Relaxed structures from a DFT study of the reaction O-H* + O-Ti(OiPr)3* → (O)2Ti(OiPr)2* + iPrOH (later ligand exchange; following O-H* + Ti(OiPr)4 → O-Ti(OiPr)3* + iPrOH; the grafted Ti is bonded to two O and one OH of the surface) on hydroxylated monoclinic HfO2(001), with 7.6 bridging OH per nm²

They can include metastable forms, forms that only their symmetry keeps from distorting, and reference structures, such as a clean host or a free molecule. Many lattices were held, and may come from another functional. Learned potentials proposed many of the starting structures, and made any amorphous part.

A slab (9 C, 36 H, 32 Hf, 75 O and 1 Ti atoms), relaxed in r2SCAN+rVV10 with the first 36 atoms held:
153
Lattice="10.179 0 0 0 10.3684 0 0 0 27.5" pbc="T T F"
H 3.292 1.962 6
H 8.381 1.962 6.001
H 3.289 7.146 6
H 8.379 7.145 6
O 3.831 1.323 6.473
O 8.92 1.323 6.473
O 3.829 6.508 6.472
O 8.919 6.507 6.472
H 0.565 0.193 6.641
H 5.654 0.192 6.641
H 0.564 5.377 6.64
H 5.653 5.374 6.643
O 4.339 3.886 6.775
O 9.429 3.885 6.775
O 4.34 9.069 6.774
O 9.429 9.069 6.774
O 1.188 0.791 7.1
O 6.277 0.791 7.099
O 1.187 5.975 7.099
O 6.276 5.973 7.1
Hf 2.993 4.966 7.691
Hf 8.083 4.966 7.691
Hf 2.994 10.15 7.691
Hf 8.083 10.15 7.691
Hf 5.069 2.405 7.925
Hf 10.159 2.406 7.924
Hf 5.069 7.59 7.924
Hf 10.158 7.59 7.924
O 1.733 3.438 8.218
O 6.823 3.437 8.218
O 1.733 8.621 8.218
O 6.823 8.621 8.218
O 3.591 1.225 9.029
O 8.681 1.225 9.029
O 3.591 6.409 9.028
O 8.681 6.409 9.028
O 4.033 3.886 9.303
O 9.124 3.888 9.303
O 4.031 9.072 9.31
O 9.126 9.073 9.31
O 0.812 1.645 9.836
O 5.898 1.65 9.832
O 0.811 6.833 9.828
O 5.9 6.835 9.831
Hf 2.465 2.773 10.196
Hf 7.553 2.77 10.19
Hf 2.457 7.963 10.2
Hf 7.554 7.957 10.196
Hf 4.694 5.402 10.648
Hf 9.784 5.403 10.646
Hf 4.695 0.218 10.651
Hf 9.797 0.213 10.662
O 1.294 4.262 10.934
O 6.386 4.264 10.928
O 6.397 9.46 10.924
O 1.303 9.447 10.958
O 3.127 1.327 11.6
O 8.219 1.328 11.598
O 3.121 6.518 11.596
O 8.217 6.512 11.589
O 3.614 3.838 11.856
O 8.704 3.841 11.854
O 3.621 9.031 11.878
O 8.713 9.021 11.875
O 0.355 0.893 12.55
O 5.448 0.891 12.526
O 0.359 6.085 12.519
O 5.432 6.073 12.521
Hf 2.052 4.946 12.802
Hf 7.136 4.953 12.796
Hf 7.137 10.123 12.801
Hf 2.075 10.142 12.852
Hf 9.357 2.405 13.247
Hf 4.268 2.386 13.262
Hf 4.263 7.582 13.26
Hf 9.389 7.579 13.267
O 0.843 3.504 13.604
O 5.949 3.501 13.608
O 5.983 8.628 13.553
O 0.876 8.688 13.629
O 7.815 6.449 14.148
O 2.709 1.295 14.181
O 7.783 1.274 14.165
O 2.694 6.466 14.165
O 8.246 3.942 14.413
O 3.156 3.95 14.406
O 8.271 9.116 14.445
O 3.2 9.145 14.477
O 4.976 1.793 15.223
O 5.002 6.886 15.215
O 10.025 1.785 15.257
O 10.095 6.938 15.256
Hf 1.658 2.744 15.51
Hf 6.739 2.757 15.493
Hf 6.716 7.937 15.48
Hf 1.696 7.957 15.542
Hf 8.847 0.212 15.737
Hf 3.726 5.384 15.765
Hf 8.836 5.402 15.762
Hf 3.803 0.24 15.936
O 5.634 9.532 16.173
O 0.47 4.393 16.33
O 5.571 4.388 16.303
O 0.452 9.59 16.307
O 2.209 1.222 16.67
O 7.394 1.198 16.712
H 1.101 5.033 16.732
H 6.198 5.016 16.72
O 2.367 6.438 16.704
O 7.506 6.501 16.705
H 1.091 10.276 16.651
O 2.938 3.79 16.951
O 7.996 3.807 16.956
O 2.9 8.992 17.025
O 7.967 9.076 17.052
H 3.563 3.169 17.339
H 8.601 3.197 17.39
H 3.475 8.392 17.514
H 8.434 8.394 17.549
O 4.718 0.831 17.9
Ti 6.352 10.143 17.923
H 9.11 1.215 18.369
H 5.528 6.016 18.481
H 3.072 1.756 18.651
H 5.117 3.276 18.802
O 5.723 8.669 18.767
C 4.034 1.405 19.041
H 3.972 6.705 19.028
O 7.458 0.391 19.256
C 4.996 6.462 19.328
H 7.694 6.901 19.317
C 8.731 0.97 19.385
H 9.769 9.437 19.433
C 4.846 2.564 19.588
H 7.952 2.97 19.668
H 3.223 9.871 19.664
C 5.754 7.698 19.789
H 5.768 2.198 20.047
C 9.708 10.359 20.016
H 0.53 0.429 20.054
C 3.757 0.351 20.097
H 4.949 5.717 20.126
C 8.633 2.273 20.164
H 9.617 2.744 20.245
C 7.19 7.372 20.168
H 4.265 3.098 20.346
H 7.722 8.281 20.451
H 4.689 10.364 20.546
H 5.238 8.129 20.662
H 3.141 0.786 20.89
H 7.214 6.673 21.009
H 9.393 10.11 21.034
H 8.256 2.077 21.173

A slab (9 C, 36 H, 32 Hf, 75 O and 1 Ti atoms), relaxed in r2SCAN+rVV10 with the first 36 atoms held:
153
Lattice="10.179 0 0 0 10.3684 0 0 0 27.5" pbc="T T F"
H 3.292 1.962 6
H 8.381 1.962 6.001
H 3.289 7.146 6
H 8.379 7.145 6
O 3.831 1.323 6.473
O 8.92 1.323 6.473
O 3.829 6.508 6.472
O 8.919 6.507 6.472
H 0.565 0.193 6.641
H 5.654 0.192 6.641
H 0.564 5.377 6.64
H 5.653 5.374 6.643
O 4.339 3.886 6.775
O 9.429 3.885 6.775
O 4.34 9.069 6.774
O 9.429 9.069 6.774
O 1.188 0.791 7.1
O 6.277 0.791 7.099
O 1.187 5.975 7.099
O 6.276 5.973 7.1
Hf 2.993 4.966 7.691
Hf 8.083 4.966 7.691
Hf 2.994 10.15 7.691
Hf 8.083 10.15 7.691
Hf 5.069 2.405 7.925
Hf 10.159 2.406 7.924
Hf 5.069 7.59 7.924
Hf 10.158 7.59 7.924
O 1.733 3.438 8.218
O 6.823 3.437 8.218
O 1.733 8.621 8.218
O 6.823 8.621 8.218
O 3.591 1.225 9.029
O 8.681 1.225 9.029
O 3.591 6.409 9.028
O 8.681 6.409 9.028
O 4.033 3.886 9.303
O 9.123 3.888 9.303
O 4.032 9.072 9.309
O 9.126 9.073 9.31
O 0.811 1.646 9.837
O 5.898 1.65 9.832
O 0.811 6.833 9.829
O 5.9 6.835 9.832
Hf 2.465 2.772 10.196
Hf 7.553 2.77 10.191
Hf 2.457 7.963 10.199
Hf 7.554 7.957 10.196
Hf 4.694 5.401 10.648
Hf 9.784 5.403 10.646
Hf 4.696 0.217 10.651
Hf 9.796 0.213 10.662
O 1.296 4.263 10.932
O 6.386 4.263 10.928
O 6.399 9.461 10.924
O 1.304 9.45 10.954
O 3.128 1.327 11.599
O 8.218 1.328 11.601
O 3.121 6.517 11.595
O 8.217 6.512 11.589
O 3.615 3.837 11.855
O 8.704 3.84 11.855
O 3.622 9.029 11.874
O 8.713 9.021 11.875
O 5.448 0.888 12.53
O 0.358 6.082 12.519
O 5.432 6.069 12.521
O 0.353 0.89 12.552
Hf 2.052 4.945 12.8
Hf 7.137 4.952 12.797
Hf 2.075 10.14 12.848
Hf 7.137 10.122 12.804
Hf 9.355 2.403 13.249
Hf 4.272 2.388 13.262
Hf 4.263 7.58 13.256
Hf 9.389 7.579 13.266
O 5.987 8.621 13.547
O 0.844 3.5 13.601
O 5.95 3.502 13.613
O 0.881 8.681 13.619
O 7.814 6.448 14.148
O 2.714 1.294 14.178
O 7.779 1.272 14.174
O 2.696 6.464 14.163
O 3.156 3.95 14.403
O 8.247 3.939 14.417
O 8.273 9.114 14.447
O 3.2 9.143 14.469
O 4.975 1.803 15.231
O 5.001 6.889 15.215
O 10.024 1.786 15.258
O 10.099 6.936 15.252
Hf 1.658 2.744 15.505
Hf 6.742 2.758 15.502
Hf 6.715 7.937 15.48
Hf 1.7 7.952 15.535
Hf 8.847 0.211 15.741
Hf 3.729 5.382 15.764
Hf 8.838 5.403 15.76
Hf 3.8 0.239 15.925
O 5.64 9.551 16.147
O 0.472 4.392 16.327
O 5.575 4.396 16.314
O 0.459 9.586 16.286
H 1.096 10.274 16.633
O 2.204 1.219 16.662
O 7.415 1.212 16.735
H 1.104 5.034 16.726
H 6.201 5.031 16.724
O 2.371 6.433 16.704
O 7.511 6.504 16.702
O 2.937 3.786 16.947
O 8.001 3.815 16.965
O 2.906 8.986 17.014
O 7.973 9.084 17.06
H 3.558 3.162 17.336
H 8.615 3.195 17.372
H 3.48 8.391 17.511
H 8.431 8.392 17.551
O 4.699 0.8 17.894
Ti 6.343 10.128 17.913
H 9.663 1.167 18.189
H 3.04 1.705 18.633
H 5.075 3.263 18.731
H 5.564 5.911 18.677
O 5.747 8.581 18.678
C 4.012 1.385 19.025
H 7.793 6.869 19.188
O 7.27 0.413 19.33
C 9.622 0.963 19.265
H 4.073 6.664 19.301
H 9.878 10.279 19.425
H 7.975 2.313 19.547
C 4.792 2.583 19.54
C 5.121 6.443 19.526
H 0.215 1.583 19.729
H 3.24 9.853 19.691
C 8.25 1.285 19.841
C 5.91 7.717 19.786
H 5.707 2.258 20.041
C 7.382 7.427 20.036
C 3.769 0.346 20.104
H 7.936 8.36 20.169
H 4.182 3.142 20.256
H 5.155 5.779 20.394
H 4.715 0.011 20.539
H 5.49 8.229 20.668
H 3.159 0.782 20.901
H 7.503 6.821 20.938
C 8.25 1.185 21.359
H 8.55 0.179 21.669
H 7.251 1.381 21.756
H 8.946 1.906 21.796

A slab (9 C, 36 H, 32 Hf, 75 O and 1 Ti atoms), relaxed in r2SCAN+rVV10 with the first 36 atoms held:
153
Lattice="10.179 0 0 0 10.3684 0 0 0 27.5" pbc="T T F"
H 3.292 1.962 6
H 8.381 1.962 6.001
H 3.289 7.146 6
H 8.379 7.145 6
O 3.831 1.323 6.473
O 8.92 1.323 6.473
O 3.829 6.508 6.472
O 8.919 6.507 6.472
H 0.565 0.193 6.641
H 5.654 0.192 6.641
H 0.564 5.377 6.64
H 5.653 5.374 6.643
O 4.339 3.886 6.775
O 9.429 3.885 6.775
O 4.34 9.069 6.774
O 9.429 9.069 6.774
O 1.188 0.791 7.1
O 6.277 0.791 7.099
O 1.187 5.975 7.099
O 6.276 5.973 7.1
Hf 2.993 4.966 7.691
Hf 8.083 4.966 7.691
Hf 2.994 10.15 7.691
Hf 8.083 10.15 7.691
Hf 5.069 2.405 7.925
Hf 10.159 2.406 7.924
Hf 5.069 7.59 7.924
Hf 10.158 7.59 7.924
O 1.733 3.438 8.218
O 6.823 3.437 8.218
O 1.733 8.621 8.218
O 6.823 8.621 8.218
O 3.591 1.225 9.029
O 8.681 1.225 9.029
O 3.591 6.409 9.028
O 8.681 6.409 9.028
O 4.034 3.886 9.303
O 9.123 3.888 9.303
O 4.032 9.072 9.31
O 9.126 9.073 9.311
O 0.811 1.647 9.838
O 5.898 1.65 9.832
O 0.811 6.834 9.829
O 5.9 6.835 9.832
Hf 2.465 2.772 10.196
Hf 7.553 2.77 10.19
Hf 2.457 7.963 10.199
Hf 7.553 7.957 10.196
Hf 4.694 5.401 10.648
Hf 9.784 5.403 10.645
Hf 4.696 0.217 10.651
Hf 9.796 0.213 10.662
O 1.296 4.264 10.93
O 6.386 4.263 10.928
O 6.398 9.46 10.925
O 1.305 9.451 10.954
O 3.128 1.326 11.599
O 8.218 1.328 11.6
O 3.122 6.517 11.595
O 8.217 6.512 11.589
O 3.615 3.836 11.855
O 8.704 3.84 11.854
O 3.623 9.029 11.875
O 8.713 9.021 11.876
O 5.448 0.889 12.528
O 0.357 6.081 12.519
O 5.432 6.071 12.521
O 0.352 0.889 12.552
Hf 2.052 4.945 12.799
Hf 7.137 4.953 12.797
Hf 2.075 10.141 12.849
Hf 7.138 10.123 12.803
Hf 9.356 2.404 13.247
Hf 4.269 2.386 13.262
Hf 4.264 7.581 13.257
Hf 9.387 7.578 13.266
O 0.845 3.498 13.598
O 5.949 3.501 13.61
O 5.985 8.626 13.551
O 0.881 8.679 13.617
O 7.811 6.449 14.149
O 2.712 1.293 14.177
O 7.78 1.273 14.171
O 2.697 6.463 14.161
O 3.156 3.949 14.402
O 8.247 3.941 14.414
O 8.272 9.115 14.449
O 3.201 9.143 14.471
O 4.974 1.798 15.23
O 5.001 6.889 15.217
O 10.023 1.787 15.257
O 10.097 6.937 15.251
Hf 1.659 2.742 15.504
Hf 6.741 2.758 15.495
Hf 6.711 7.945 15.484
Hf 1.698 7.952 15.533
Hf 8.849 0.211 15.741
Hf 3.726 5.382 15.761
Hf 8.832 5.409 15.761
Hf 3.805 0.234 15.933
O 5.639 9.549 16.163
O 0.466 4.393 16.322
O 5.574 4.391 16.307
O 0.459 9.587 16.281
H 1.097 10.273 16.63
O 2.207 1.218 16.662
O 7.407 1.209 16.728
H 1.1 5.036 16.718
H 6.197 5.012 16.739
O 2.366 6.431 16.7
O 7.515 6.519 16.708
O 2.933 3.789 16.945
O 7.997 3.816 16.96
O 2.901 8.981 17.015
O 7.979 9.093 17.07
H 3.55 3.166 17.342
H 8.621 3.203 17.361
H 3.448 8.378 17.53
H 8.446 8.389 17.536
O 4.698 0.792 17.908
Ti 6.364 10.155 17.929
H 9.663 1.287 18.057
H 5.237 6.114 18.316
H 3.035 1.708 18.622
H 5.07 3.273 18.687
O 5.824 8.628 18.753
C 4.007 1.402 19.025
C 9.642 1.142 19.143
O 7.321 0.48 19.32
H 7.203 7.215 19.27
H 9.941 0.111 19.357
H 7.932 2.427 19.367
C 5.226 6.409 19.369
C 4.783 2.613 19.512
H 0.218 1.817 19.557
H 4.209 6.714 19.635
C 6.202 7.552 19.586
C 8.268 1.44 19.728
H 3.24 9.886 19.738
H 5.695 2.302 20.025
H 5.502 5.536 19.966
C 3.766 0.392 20.129
H 4.169 3.19 20.211
H 4.711 0.068 20.572
H 3.153 0.848 20.913
C 6.251 8.001 21.037
H 6.889 8.881 21.142
C 8.317 1.46 21.25
H 5.247 8.254 21.39
H 8.691 0.504 21.627
H 8.975 2.257 21.606
H 7.318 1.623 21.662
H 6.646 7.2 21.669

A slab (9 C, 36 H, 32 Hf, 75 O and 1 Ti atoms), relaxed in r2SCAN+rVV10 with the first 36 atoms held:
153
Lattice="10.179 0 0 0 10.3684 0 0 0 27.5" pbc="T T F"
H 3.292 1.962 6
H 8.381 1.962 6.001
H 3.289 7.146 6
H 8.379 7.145 6
O 3.831 1.323 6.473
O 8.92 1.324 6.473
O 3.829 6.508 6.472
O 8.919 6.507 6.472
H 0.565 0.193 6.641
H 5.654 0.192 6.641
H 0.564 5.377 6.64
H 5.653 5.374 6.643
O 4.339 3.886 6.775
O 9.429 3.885 6.775
O 4.34 9.07 6.774
O 9.429 9.07 6.774
O 1.188 0.791 7.1
O 6.277 0.791 7.099
O 1.187 5.975 7.099
O 6.276 5.973 7.1
Hf 2.993 4.966 7.691
Hf 8.083 4.966 7.691
Hf 2.994 10.15 7.691
Hf 8.083 10.15 7.691
Hf 5.069 2.406 7.925
Hf 10.158 2.406 7.924
Hf 5.069 7.59 7.924
Hf 10.158 7.59 7.924
O 1.733 3.438 8.218
O 6.823 3.437 8.218
O 1.733 8.621 8.218
O 6.823 8.621 8.218
O 3.591 1.225 9.029
O 8.681 1.225 9.029
O 3.592 6.409 9.028
O 8.681 6.409 9.028
O 4.034 3.888 9.303
O 9.123 3.886 9.303
O 4.037 9.072 9.309
O 9.121 9.072 9.31
O 0.808 1.65 9.832
O 5.901 1.646 9.837
O 0.81 6.835 9.831
O 5.901 6.833 9.829
Hf 2.464 2.769 10.19
Hf 7.555 2.772 10.196
Hf 2.465 7.956 10.195
Hf 7.547 7.963 10.2
Hf 4.696 5.402 10.645
Hf 9.784 5.401 10.648
Hf 4.707 0.212 10.662
Hf 9.786 0.217 10.651
O 1.297 4.262 10.928
O 6.385 4.262 10.933
O 1.309 9.46 10.923
O 6.393 9.447 10.958
O 3.13 1.327 11.599
O 8.217 1.326 11.6
O 3.129 6.511 11.588
O 8.212 6.517 11.596
O 3.616 3.839 11.853
O 8.705 3.836 11.856
O 3.625 9.02 11.873
O 8.712 9.029 11.877
O 0.359 0.888 12.528
O 0.342 6.069 12.521
O 5.449 6.083 12.52
O 5.444 0.89 12.551
Hf 7.142 4.944 12.802
Hf 2.047 4.951 12.796
Hf 2.048 10.121 12.801
Hf 7.165 10.141 12.85
Hf 4.268 2.403 13.247
Hf 9.36 2.385 13.262
Hf 4.3 7.579 13.266
Hf 9.352 7.58 13.258
O 0.895 8.622 13.548
O 0.861 3.499 13.609
O 5.935 3.5 13.603
O 5.968 8.685 13.628
O 2.726 6.448 14.145
O 2.694 1.273 14.168
O 7.801 1.293 14.182
O 7.784 6.464 14.164
O 3.158 3.94 14.412
O 8.247 3.949 14.405
O 3.183 9.115 14.441
O 8.291 9.143 14.474
O 10.066 1.794 15.227
O 10.09 6.885 15.214
O 4.937 1.783 15.259
O 5.004 6.939 15.256
Hf 6.749 2.741 15.51
Hf 1.652 2.754 15.497
Hf 1.629 7.93 15.475
Hf 6.787 7.954 15.54
Hf 3.758 0.209 15.738
Hf 3.749 5.398 15.759
Hf 8.818 5.38 15.766
Hf 8.893 0.237 15.934
O 0.55 9.533 16.163
O 0.488 4.392 16.307
O 5.565 4.395 16.325
O 5.544 9.588 16.306
H 6.183 10.275 16.649
O 2.31 1.195 16.717
O 7.302 1.22 16.671
H 1.117 5.029 16.71
H 6.196 5.041 16.719
O 7.454 6.432 16.702
O 2.411 6.488 16.699
O 2.916 3.802 16.955
O 8.031 3.786 16.95
O 7.994 8.987 17.021
O 2.879 9.064 17.047
H 8.647 3.161 17.345
H 3.525 3.189 17.378
H 3.349 8.387 17.546
H 8.576 8.389 17.505
O 9.811 0.817 17.901
Ti 1.261 10.125 17.919
H 4.052 1.119 18.383
H 0.21 6.015 18.477
H 8.164 1.722 18.671
O 0.623 8.644 18.746
H 0.004 3.278 18.784
C 9.137 1.387 19.048
H 8.924 6.822 19.098
H 2.487 6.753 19.2
O 2.366 0.355 19.26
C 3.648 0.91 19.397
C 9.939 6.502 19.35
H 4.648 9.36 19.505
C 9.941 2.561 19.576
H 2.906 2.932 19.617
H 8.368 9.845 19.701
C 0.632 7.675 19.771
H 0.7 2.211 20.012
H 5.595 0.343 20.136
C 8.895 0.338 20.118
C 3.567 2.236 20.139
H 9.874 5.759 20.149
C 2.056 7.243 20.079
C 4.587 10.292 20.073
H 4.56 2.689 20.219
H 9.368 3.085 20.347
H 2.663 8.109 20.352
H 9.84 0.001 20.554
H 0.193 8.143 20.667
H 8.285 0.77 20.917
H 2.067 6.533 20.912
H 3.176 2.075 21.148
H 4.235 10.063 21.084

A slab (9 C, 36 H, 32 Hf, 75 O and 1 Ti atoms), relaxed in r2SCAN+rVV10 with the first 36 atoms held:
153
Lattice="10.179 0 0 0 10.3684 0 0 0 30" pbc="T T F"
H 3.292 1.962 6
H 8.381 1.962 6.001
H 3.289 7.146 6
H 8.379 7.145 6
O 3.831 1.323 6.473
O 8.92 1.323 6.473
O 3.829 6.508 6.472
O 8.919 6.507 6.472
H 0.565 0.193 6.641
H 5.654 0.192 6.641
H 0.564 5.377 6.64
H 5.653 5.374 6.643
O 4.339 3.886 6.775
O 9.429 3.885 6.775
O 4.34 9.069 6.774
O 9.429 9.069 6.774
O 1.188 0.791 7.1
O 6.277 0.791 7.099
O 1.187 5.975 7.099
O 6.276 5.973 7.1
Hf 2.993 4.966 7.691
Hf 8.083 4.966 7.691
Hf 2.994 10.15 7.691
Hf 8.083 10.15 7.691
Hf 5.069 2.405 7.925
Hf 10.159 2.406 7.925
Hf 5.069 7.59 7.924
Hf 10.158 7.59 7.924
O 1.733 3.438 8.218
O 6.823 3.437 8.218
O 1.733 8.621 8.218
O 6.823 8.621 8.218
O 3.591 1.225 9.029
O 8.681 1.225 9.029
O 3.591 6.409 9.028
O 8.681 6.409 9.028
O 4.034 3.886 9.303
O 9.123 3.888 9.303
O 4.032 9.072 9.31
O 9.126 9.073 9.31
O 0.811 1.646 9.837
O 5.898 1.65 9.833
O 0.811 6.833 9.829
O 5.9 6.835 9.832
Hf 2.466 2.772 10.196
Hf 7.553 2.769 10.191
Hf 2.458 7.963 10.199
Hf 7.554 7.957 10.196
Hf 4.695 5.401 10.647
Hf 9.785 5.402 10.645
Hf 4.696 0.217 10.651
Hf 9.796 0.213 10.662
O 1.296 4.262 10.932
O 6.387 4.263 10.928
O 6.4 9.463 10.923
O 1.305 9.45 10.954
O 3.128 1.326 11.599
O 8.218 1.327 11.601
O 3.122 6.516 11.595
O 8.219 6.512 11.588
O 3.616 3.836 11.856
O 8.705 3.839 11.855
O 3.623 9.029 11.874
O 8.713 9.021 11.874
O 5.448 0.888 12.53
O 0.358 6.081 12.52
O 5.432 6.068 12.521
O 0.353 0.889 12.552
Hf 2.052 4.944 12.8
Hf 7.137 4.951 12.796
Hf 2.076 10.14 12.847
Hf 7.138 10.122 12.803
Hf 9.356 2.402 13.249
Hf 4.272 2.388 13.262
Hf 4.264 7.579 13.255
Hf 9.389 7.578 13.264
O 5.988 8.618 13.545
O 0.845 3.499 13.6
O 5.951 3.5 13.612
O 0.882 8.679 13.618
O 7.814 6.447 14.146
O 2.714 1.293 14.178
O 7.78 1.272 14.174
O 2.697 6.463 14.162
O 3.157 3.949 14.403
O 8.248 3.938 14.415
O 8.273 9.114 14.445
O 3.201 9.142 14.467
O 4.975 1.802 15.232
O 5.001 6.888 15.214
O 10.024 1.786 15.259
O 10.098 6.936 15.252
Hf 1.659 2.742 15.505
Hf 6.743 2.757 15.502
Hf 6.716 7.934 15.477
Hf 1.7 7.951 15.534
Hf 8.848 0.21 15.741
Hf 3.729 5.38 15.764
Hf 8.84 5.402 15.758
Hf 3.801 0.237 15.923
O 5.643 9.552 16.143
O 0.474 4.394 16.323
O 5.577 4.396 16.312
O 0.46 9.587 16.282
H 1.098 10.276 16.627
O 2.204 1.216 16.661
O 7.414 1.209 16.736
H 1.106 5.036 16.721
H 6.202 5.032 16.721
O 2.37 6.431 16.703
O 7.511 6.501 16.699
O 2.938 3.784 16.946
O 8.004 3.812 16.962
O 2.908 8.982 17.011
O 7.974 9.081 17.058
H 3.557 3.159 17.337
H 8.616 3.193 17.371
H 3.481 8.388 17.509
H 8.433 8.388 17.547
O 4.698 0.793 17.894
Ti 6.343 10.123 17.91
H 9.652 1.171 18.19
H 3.032 1.677 18.64
H 5.053 3.256 18.737
H 5.534 5.905 18.67
O 5.742 8.573 18.669
C 4.008 1.366 19.029
H 7.775 6.849 19.161
O 7.268 0.401 19.334
C 9.616 0.956 19.264
H 4.054 6.669 19.305
H 9.875 10.272 19.413
C 4.778 2.57 19.545
C 5.101 6.441 19.522
H 7.969 2.3 19.564
H 0.21 1.574 19.731
H 3.259 9.824 19.697
C 8.247 1.271 19.85
C 5.902 7.708 19.776
H 5.697 2.253 20.042
C 7.374 7.404 20.015
C 3.781 0.323 20.107
H 7.935 8.333 20.15
H 4.165 3.122 20.264
H 5.138 5.777 20.391
H 4.733 10.366 20.535
H 5.494 8.224 20.66
H 3.172 0.752 20.908
H 7.496 6.792 20.913
C 8.248 1.161 21.368
H 8.55 0.153 21.671
H 7.249 1.353 21.765
H 8.944 1.88 21.808

A slab (9 C, 36 H, 32 Hf, 75 O and 1 Ti atoms), relaxed in r2SCAN+rVV10 with the first 36 atoms held:
153
Lattice="10.179 0 0 0 10.3684 0 0 0 30" pbc="T T F"
H 3.292 1.962 6
H 8.381 1.962 6.001
H 3.289 7.146 6
H 8.379 7.145 6
O 3.831 1.323 6.473
O 8.92 1.323 6.473
O 3.829 6.508 6.472
O 8.919 6.507 6.472
H 0.565 0.193 6.641
H 5.654 0.192 6.641
H 0.564 5.377 6.64
H 5.653 5.374 6.643
O 4.339 3.886 6.775
O 9.429 3.885 6.775
O 4.34 9.069 6.774
O 9.429 9.069 6.774
O 1.188 0.791 7.1
O 6.277 0.791 7.099
O 1.187 5.975 7.099
O 6.276 5.973 7.1
Hf 2.993 4.966 7.691
Hf 8.083 4.966 7.691
Hf 2.994 10.15 7.691
Hf 8.083 10.15 7.691
Hf 5.069 2.405 7.925
Hf 10.159 2.406 7.925
Hf 5.069 7.59 7.924
Hf 10.158 7.59 7.924
O 1.733 3.438 8.218
O 6.823 3.437 8.218
O 1.733 8.621 8.218
O 6.823 8.621 8.218
O 3.591 1.225 9.029
O 8.681 1.225 9.029
O 3.591 6.409 9.028
O 8.681 6.409 9.028
O 4.033 3.886 9.303
O 9.124 3.888 9.303
O 4.032 9.072 9.309
O 9.126 9.073 9.31
O 0.812 1.645 9.837
O 5.897 1.651 9.833
O 0.812 6.832 9.828
O 5.899 6.836 9.833
Hf 2.465 2.772 10.196
Hf 7.554 2.769 10.191
Hf 2.458 7.963 10.199
Hf 7.554 7.957 10.196
Hf 4.695 5.4 10.648
Hf 9.785 5.402 10.646
Hf 4.696 0.217 10.651
Hf 9.796 0.212 10.663
O 1.296 4.261 10.933
O 6.387 4.263 10.927
O 6.4 9.463 10.923
O 1.303 9.447 10.957
O 3.128 1.326 11.6
O 8.218 1.327 11.601
O 3.122 6.516 11.595
O 8.219 6.511 11.587
O 3.616 3.837 11.856
O 8.706 3.839 11.854
O 3.622 9.029 11.874
O 8.714 9.021 11.874
O 5.447 0.885 12.532
O 0.359 6.083 12.519
O 5.431 6.065 12.522
O 0.355 0.891 12.55
Hf 2.052 4.945 12.802
Hf 7.138 4.951 12.796
Hf 2.076 10.141 12.847
Hf 7.137 10.12 12.803
Hf 9.357 2.402 13.249
Hf 4.273 2.389 13.263
Hf 4.263 7.579 13.255
Hf 9.391 7.579 13.266
O 5.989 8.614 13.541
O 0.844 3.501 13.603
O 5.954 3.498 13.61
O 0.878 8.688 13.628
O 7.817 6.447 14.145
O 2.715 1.293 14.181
O 7.781 1.271 14.174
O 2.694 6.466 14.163
O 8.249 3.938 14.412
O 3.157 3.95 14.404
O 8.272 9.113 14.443
O 3.201 9.144 14.467
O 4.976 1.805 15.231
O 4.999 6.889 15.214
O 10.029 1.78 15.258
O 10.098 6.939 15.255
Hf 1.659 2.744 15.509
Hf 6.746 2.755 15.501
Hf 6.716 7.929 15.477
Hf 1.701 7.955 15.541
Hf 8.849 0.207 15.738
Hf 3.727 5.383 15.765
Hf 8.844 5.398 15.757
Hf 3.801 0.241 15.919
O 5.651 9.557 16.129
O 0.476 4.394 16.327
O 5.574 4.396 16.306
O 0.46 9.592 16.308
H 1.102 10.283 16.641
O 2.214 1.222 16.669
O 7.422 1.204 16.738
H 1.108 5.038 16.724
H 6.202 5.029 16.715
O 2.363 6.431 16.702
O 7.513 6.495 16.695
O 2.94 3.788 16.95
O 7.998 3.812 16.952
O 2.923 8.986 17.011
O 7.977 9.071 17.052
H 3.564 3.161 17.33
H 8.572 3.199 17.42
H 3.524 8.41 17.5
H 8.436 8.375 17.537
O 4.724 0.813 17.891
Ti 6.338 10.114 17.898
H 9.523 1.57 18.447
H 5.273 5.896 18.629
O 5.663 8.537 18.576
H 3.09 1.736 18.668
H 5.087 3.302 18.729
C 4.068 1.404 19.037
H 7.585 6.71 19.084
O 7.323 0.234 19.337
H 3.854 6.771 19.254
C 9.238 1.698 19.497
C 4.881 2.587 19.532
C 4.884 6.476 19.474
H 8.584 2.572 19.581
C 5.773 7.688 19.702
H 3.301 9.873 19.714
H 5.841 2.248 19.932
C 7.218 7.276 19.946
H 9.183 9.955 19.857
C 8.528 0.459 20.027
C 3.838 0.365 20.119
H 10.155 1.887 20.062
H 7.849 8.154 20.102
H 4.335 3.111 20.322
H 4.878 5.823 20.351
H 4.79 0.028 20.54
H 5.405 8.243 20.581
H 7.287 6.644 20.836
H 3.243 0.803 20.926
C 8.232 0.569 21.514
H 7.592 1.435 21.706
H 7.714 10.041 21.865
H 9.156 0.685 22.086
